| crystal | symmetry | functional | result |
|---|---|---|---|
| Hf5Mn4In intermetallic | #123 | r2SCAN meta-GGA | maximum sphere-projected spin moment 3.44 μB |
| CrPS4 | #12 | r²SCAN+rVV10 | maximum sphere-projected spin moment 2.48 μB |
| NpP2ClO8 | C2/m | r2SCAN meta-GGA | maximum sphere-projected spin moment 1.82 μB |
| nickel iridium sulfide (NiIrS4) | #14 | r2SCAN meta-GGA | maximum sphere-projected spin moment 1.26 μB; altermagnetic stabilisation energy, min E_other − min EAM -47 meV per magnetic atom |
| thallium mercury manganese chloride (Tl2HgMnCl6) | #12 | r²SCAN+U+rVV10 | maximum sphere-projected spin moment 4.44 μB |
| Ta2NbTe4Se2 | #156 | r²SCAN+rVV10 | maximum sphere-projected spin moment 0.55 μB |
| BaCr2(P2O7)2 | #2 | r²SCAN+U | maximum sphere-projected spin moment 2.42 μB |
| MnRh2Al8 | Immm | r2SCAN meta-GGA | maximum sphere-projected spin moment 2.56 μB |
| lanthanum cobalt zinc carbide (La2CoZnC) | #123 | r2SCAN meta-GGA | maximum sphere-projected spin moment 1.25 μB |
| BaCrSi4O10 | #130 | r²SCAN+U | maximum sphere-projected spin moment 3.01 μB; altermagnetic stabilisation energy, min E_other − min EAM -0.1 meV per magnetic atom |
| Ba5Ag intermetallic | #12 | r2SCAN meta-GGA | maximum sphere-projected spin moment 0.08 μB |
| CaCoSnO4 | Imma | r²SCAN+U | maximum sphere-projected spin moment 2.63 μB; altermagnetic stabilisation energy, min E_other − min EAM -2.5 meV per magnetic atom |
| nickel iridium sulfide (NiIr2S4) | #227 | r2SCAN meta-GGA | maximum sphere-projected spin moment 0.84 μB |
| Ra2SrRuO6 | Fm-3m | r2SCAN meta-GGA | maximum sphere-projected spin moment 1.06 μB |
| Mn(C3H6O)2(SCN)2 | #2 | r²SCAN+rVV10 | maximum sphere-projected spin moment 4.05 μB |
| bismuth chromium selenide (BiCrSe2) | #11 | r²SCAN+rVV10 | maximum sphere-projected spin moment 2.81 μB |